Computed values

adsorbate-free AlN(10-10), ordered monolayer of the carboxylic acid C13H26O2 (R-COOH → RCOO* + H*, R = dodecyl, H* on a surface anion) by optB88-vdW on rev-vdW-DF2 geometries (remark: this kind of calculation missed its lab check) -> most favourable monolayer density in terms of energy per molecule (of 2.59, 3.24 and 4.32) 3.24 molecules/nm²
monoclinic hafnium dioxide, Te replacing O (TeO), charge -1, spin 1/2, on the O site with 3 Hf at a mean 2.08 Å, about C1 symmetry, nucleus: Hf with 7 O at 2.05 to 2.28 Å, 5.45 Å from the atom with the most spin by r²SCAN on HSE06 geometries -> Voronoi spin population of the atom 0.006 electrons
N on O's site near the interface of amorphous HfO2 on amorphous InGaZn4O7, 0.7 Å into the amorphous HfO2 from interface 2, at a site bonded to 3 Hf, Fermi level at the VBM of amorphous InGaZn4O7, against N2 molecules and O2 molecules by HSE06 hybrid DFT (remark: one site in one model; includes a wider rearrangement of the stack; not converged with the cell's size; not checked against measurements) -> ΔHf (q = +2) 0.83 eV
the reaction Hf(N(CH3)2)(NH3)(Cp)* → Hf(NH3)(Cp)* + N(CH3)2* on Hf/N-terminated HfN(100) by RPBE//rev-vdW-DF2 -> forward barrier Ea,fwd, referenced to the adsorbed reactant 0.87 eV
cross-layer C_TeV_Te complex in suspended monolayer 2H-MoTe2 by HSE06 hybrid DFT (remark: such sites, shapes and spins missed their lab check) -> nearest-neighbor distance of the C atom (to Mo) in the -1 charge state 1.97 Å, QB(C) at q = -1 -1.22 e, nearest-neighbor distance of the C atom (to Mo) in the -2 charge state 1.98 Å, QB(C) at q = -2 -1.21 e
H-covered GaN(0001), reaction AlCH3(g) + H* → AlH(CH3)* (insertion in a surface bond) at a surface Ga atom, H on three top atoms in four, 1.05 nm² cell by rev-vdW-DF2//r²SCAN+rVV10 (remark: not checked against measurements; a higher saddle may lie on the way; a lower path may exist) -> surface reaction barrier from the adsorbed reactant, E_act 2.65 eV, ΔETS with reactants at infinite separation as reference 0.02 eV, reverse barrier 2.14 eV
subsurface O_i at the Ni-terminated δ-Ni2Si(100) surface, axes b < a < c, 1.9 O atoms/nm², most stable site up to 2.15 Å deep by BEEF-vdW on rescaled rev-vdW-DF2 geometries (remark: the same calculation in rev-vdW-DF2 missed its lab check on pure metals; the clean slab may be magnetic; a whole plane shifted sideways, so it may depend on the slab's size) -> energy of absorption of oxygen with respect to gaseous H2O minus H2 (negative when exothermic) 2.17 eV
In2O3 (Ia-3) at a substitutional B doping level of 1.9×10²¹/cm³ (6.25% of In positions), periodically repeated neutral dopants, site with 6 O neighbors and point symmetry 1, r2SCAN lattice constants of the pristine host, no SOC by r2SCAN meta-GGA (remark: not checked against measurements) -> theoretical band gap of the pristine host 1.647 eV
Ge(100)-(2×1) with every dimer capped by one SH and one H, the SH groups aligned on one side of the row, Mo atom (in ClMoO2; bonded to 2 O and Cl, and to S of the surface) of the adsorbed product of the step S-H* + MoO2Cl2 → S-MoO2Cl* + HCl, surface coverage 0.78 nm⁻² by r²SCAN on r²SCAN+rVV10 geometries (remark: the product may have lower forms; less sure, as electrons probably drifted into a level that the hole pulls down) -> Bader charge of Mo with the core hole (hole charge included) 1.89 e, extra electrons in the adsorbate's Bader volumes with the core hole relative to the ground state (overestimate of charge transfer) 0.87
aqueous conversion of [Ru(C2O4)(OH)(H2O)3]⁻ (octahedral, singlet, ligand bound by 2 carboxyl O) to [Ru(C2O4)(OH)(H2O)4]⁻ (octahedral, singlet, ligand bound by 1 carboxyl O), balanced by liquid water; ligand, in any protonation state: oxalate by ωB97M-V/SMD//B3LYP-D4 with no outer waters (remark: not checked against measurements) -> ΔG⦵ at 25 °C 28.8 kJ mol⁻¹
zinc-blende GeSi, Cr replacing Ge (CrGe), ordered approximant, q = -1 defect with 3 unpaired e⁻, 1E20 defects/cc, free-carrier scattering not included by r²SCAN + T-matrix and Boltzmann transport (remark: this method missed its lab check on dopants that give free carriers; leaves out scattering by the defect's spin or reorientation; rough, as its electronic state depends on the k-points; the real, disordered material conducts heat much less well) -> mode-averaged phonon scattering rate at 0.5 THz due solely to defect-induced mass disorder 0.00078 ns⁻¹, mode-averaged phonon scattering rate at 1 THz due solely to defect-induced mass disorder 0.013 ns⁻¹, mode-averaged phonon scattering rate at 1.5 THz due solely to defect-induced mass disorder 0.073 ns⁻¹, mode-averaged phonon scattering rate at 2 THz due solely to defect-induced mass disorder 0.29 ns⁻¹, mode-averaged phonon scattering rate at 3 THz due solely to defect-induced mass disorder 3.7 ns⁻¹, mode-averaged phonon scattering rate at 4 THz due solely to defect-induced mass disorder 10 ns⁻¹
threefold-coordinated Ga with a dangling bond, bonded to two As and one O, near the interface of Al2O3 on the cation-terminated In0.5Ga0.5As(001) surface, 0.5 Å into the In0.5Ga0.5As from interface 2, the lower cation-terminated (001) face of In0.5Ga0.5As against Al2O3, total charge 0, reaction: among the atoms of Ga-H + H′2, a step that breaks In-H and H-H and forms Ga-H, In-O and H-H by r2SCAN meta-GGA (remark: one path at one site in one model; a more direct path may be much lower; the reactants have a lower arrangement; only H's modes are counted; not checked against measurements) -> change in forward barrier height due to zero-point energy, for hydrogen 0.010 eV, ZPE(TS) − ZPE(initial state), D isotope 0.007 eV, zero-point energy correction to the reverse barrier for hydrogen -0.047 eV, zero-point contribution to the barrier of the back reaction with deuterium -0.033 eV, zero-point vibrational energy (ZPVE) correction to the energy of reaction, with H 0.056 eV, change in reaction energy due to zero-point energy, deuterated 0.040 eV
aluminium oxide (Al2O3) (R-3c, no. 167), cleavage fracture along a (01-12) sheet of H_i defects, corundum-type structure, 2.05 H per nm² or 1 per 2 primitive cells of the plane, neutral cell, cut between atomic planes 1.35 Å apart, with O outermost on both sides by r²SCAN+rVV10 on r²SCAN geometries (remark: not checked against measurements) -> rigid ΔW_sep per H atom (doped minus pure crystal) -1.21 eV, ideal cleavage strength (rigid separation, estimated at the opening where the r2SCAN stress peaks) 41.3 GPa, relative shift of the maximum traction from the pure-crystal value, estimated at the opening of maximum traction in r2SCAN -7.0 %
amorphous oxide of Ga and Zn in the atomic ratio 1:1, O atom (neighbours Ga at 1.83 Å (which has 4 O), Ga at 1.93 Å (4 O), Ga at 1.97 Å (4 O); 2.11 Å from the defect) at an O vacancy (charge +2; the missing O was bonded to 2 Ga and 1 Zn; nearest metals Ga at 1.8 Å, Zn at 2.5 Å, Ga at 2.6 Å, Ga at 2.7 Å and Ga at 3.4 Å), broadening = 1 eV, energy calibrated to expt. ZnO peak by r²SCAN with half a core hole (remark: not checked against measurements; a learned potential made the glass; includes a lasting rearrangement of the glass) -> O K-edge absorption cross section at the 1st of 2 peaks 1.08 Mb, oxygen K-edge photoabsorption cross section at peak 2 of 2 1.17 Mb
pristine InP (110) facet, O atom (bonded to Ru, and to In of the surface; one of 2 alike) of intact adsorbed RuO4, surface coverage 0.68 nm⁻² by PBEsol ΔSCF on r²SCAN+rVV10 geometries (remark: not checked against measurements; partly dissociated, with a bond stretched by over 18%; at best metastable, as a reacted form is lower; less sure, as electrons probably drifted into a level that the hole pulls down) -> O 1s binding energy minus that of O bonded to Ru in gaseous RuO4 -4.33 eV
oxygen vacancy with 2 adjacent Hf replaced by 2 Al near the interface between amorphous HfO2 and amorphous InGaZnO4, 5.7 Å into the a-HfO2 from interface 1 by HISS (remark: one site in one model; shallow levels aren't counted; the defect moves or rebonds away from this site; includes a wider rearrangement of the stack) -> stable charge state at the a-InGaZnO4 VBM 4 e, stable defect charge for the Fermi level at the bottom of the conduction band of amorphous InGaZnO4 1 e